{"formula": "ZnNiHfMg", "sg": "F-43m", "case": "substitutional Cd on the Mg site (Cd_{Mg}), sublattice concentration 1/8", "xc": "DFT (PBEsol)", "substitution energy [eV]": 0.16}
{"formula": "In4Ga3AlSe8", "sg": "P-42m", "xc": "OFR2", "DOS within ~0.4 eV of E_F [states/eV per atom]": 0.137}
{"formula": "AgAu3Sr2", "sg": "Cm", "xc": "r2SCAN meta-GGA", "unit cell dimension a [angstrom]": 11.15, "lattice constant b [angstrom]": 4.761, "lattice parameter c [angstrom]": 7.591, "theoretical density [g/cm³]": 9.742, "⟨d_NN⟩ [angstrom]": 2.937, "β angle of the conventional unit cell [deg]": 132.3}
{"formula": "Nb2Ta4C5", "sg": "C2/m", "xc": "PET-OMat-S (machine-learned potential)", "isotropic shear modulus μ (Hill approximation) [GPa]": 150.4, "Young's modulus (Voigt–Reuss–Hill average) [GPa]": 376.6, "Poisson's ratio (Voigt–Reuss–Hill average)": 0.252, "polycrystalline longitudinal sound velocity [km s⁻¹]": 6.155, "S-wave velocity of the polycrystalline material [km s⁻¹]": 3.545, "Debye temperature (elastic) [K]": 508.7}
{"formula": "Y8CP3S4", "sg": "R-3m", "case": "neutral S vacancy defect (Vac_{S}) (site 1 of 2), 32-atom supercell, referenced to the pure elements", "xc": "HSE06 hybrid DFT", "remark": "doubtful: it includes the strain energy of another functional's geometry", "E_form [eV]": 4.69}
{"formula": "PtFe3(0001) slab", "sg": "P63/mmc", "case": "14.9-Å-thick slab", "xc": "r2SCAN meta-GGA", "total magnetic moment per atom [μB/atom]": 2.32}
{"formula": "AgPd5", "case": "thin (010)-oriented layer, t ≈ 12 Å, outermost Pd atoms replaced with Ni", "xc": "r2SCAN meta-GGA", "total magnetic moment per atom [μB/atom]": 0.42}
{"formula": "PtCoSe4", "sg": "P2/m", "case": "free-standing 2D crystal, 1 ML", "xc": "r2SCAN+rVV10", "work function [eV]": 5.76}
{"formula": "CdAg2SiS3Te(010) slab", "sg": "Cm", "case": "3.9-Å-thick slab", "xc": "r2SCAN meta-GGA", "VBM depth below vacuum [eV]": 5.66}
{"formula": "Ga2Ge2O7", "sg": "C2/m", "xc": "DFT (PBEsol)", "computed band gap [eV]": 2.47}
{"formula": "MoHf4Ge3", "sg": "C2/c", "case": "substitutional Zn on the Ge site (Zn_{Ge}) (next to 2 Ge and 8 Hf), sublattice concentration 1/12", "xc": "vdW-DF3-opt1", "remark": "doubtful: it includes the strain energy of another functional's geometry", "substitution energy [eV]": 0.99}
{"formula": "Cu3Ni2Co2", "sg": "C2/m", "xc": "r2SCAN meta-GGA", "DOS within ~0.4 eV of E_F [states/eV per atom]": 0.734, "spin polarization P close to the Fermi level [%]": -61.10, "largest local magnetic moment (spin contribution) [Bohr magnetons]": 1.929}
{"formula": "Ta3MgB8", "sg": "P6/mmm", "case": "neutral Ta vacancy defect (Vac_{Ta}) (site 2 of 2), periodic cell with 48 atoms", "xc": "HSE06 hybrid DFT", "DOS within ~0.4 eV of E_F [states/eV per atom]": 0.208}
{"formula": "MnMoNbTa(110) slab", "sg": "F-43m", "case": "8.8-Å-thick slab", "xc": "r2SCAN meta-GGA", "DOS within ~0.2 eV of E_F [states/eV per atom]": 0.865}
{"formula": "AlIn2As2Sb(010) slab", "sg": "Cm", "case": "4.3-Å-thick slab", "xc": "DFT-LDA", "VBM depth below vacuum [eV]": 5.28}
{"formula": "Zn9Ca2Sr", "sg": "C2/m", "xc": "r2SCAN meta-GGA", "DOS within ~0.4 eV of E_F [states/eV per atom]": 0.393}
{"formula": "mullite-type Al4Bi2O9", "xc": "SevenNet-0+D3(BJ) (machine-learned potential)", "heat of formation [eV atom⁻¹]": -2.54}
{"formula": "AlPd6Ta", "sg": "P4/mmm", "case": "substitutional Ag on the Pd site (Ag_{Pd}) (next to 4 Al and 8 Pd), sublattice concentration 1/24", "xc": "r2SCAN meta-GGA", "DOS within ~0.4 eV of E_F [states/eV per atom]": 0.336}
{"formula": "SnAg2BeS4", "sg": "I-4", "case": "substitutional vanadium on the Sn site, sublattice concentration 1/4", "xc": "DD-RSH-CAM", "remark": "doubtful", "computed largest eigenvalue gap in the neighborhood of the Fermi level [eV]": 1.873}
{"formula": "Sn2ZrS2Se4", "sg": "C2/m", "xc": "rVV10", "bulk modulus [GPa]": 33}
{"formula": "Pt4CoV5(110) slab", "sg": "P4/mmm", "case": "7.5-Å-thick slab", "xc": "HSE06 hybrid DFT", "computed band gap [eV]": 0.00}
{"formula": "WOBr2I2", "sg": "C2/m", "case": "S substituting for Br, 10% S", "xc": "rVV10", "DOS within ~0.4 eV of E_F [states/eV per atom]": 0.359}
{"formula": "Sn3Ir2(010) slab", "sg": "C2/c", "case": "9.0-Å-thick slab", "xc": "r2SCAN meta-GGA", "DOS within ~0.2 eV of E_F [states/eV per atom]": 0.308}
{"formula": "elpasolite-type FeLiK2F6", "sg": "Fm-3m", "case": "neutral Li vacancy defect (Vac_{Li}), periodic cell with 40 atoms", "xc": "LDA+U", "M_tot per cell [Bohr magnetons]": 19, "largest local magnetic moment (spin contribution) [Bohr magnetons]": 4.280}